DFT results

a-Al2O3 with F coverage of 7.2 nm⁻², surface Al atom (bonded to 2 F and O, and to C of the adsorbate; level with the adsorbate-free surface's top heavy atom) beside reacted InMe3 (split into C2H6In (on F) and CH3 (on Al)), adsorbate coverage of 0.90 per nm² by r²SCAN on r²SCAN+rVV10 geometries (remark: one small patch, and a learned potential made the glass; the surface is metastable, as it has a lower form; other products may be lower) -> ground-state QTAIM charge of Al 2.43 e, Bader charge on core-ionised Al, counting the hole's positive charge 2.78 e
wurtzite AlN (P63mc), vacancy of N, charge -1, atom: Al with 3 N at 1.90 to 1.94 Å, 1.9 Å from the defect by r2SCAN meta-GGA (remark: the ground state's spin is unsure; leaves out electrons in basins with no nucleus) -> Al Bader charge q (ground state) 1.51 e, Δq_Bader(Al) relative to the pristine bulk -0.89 e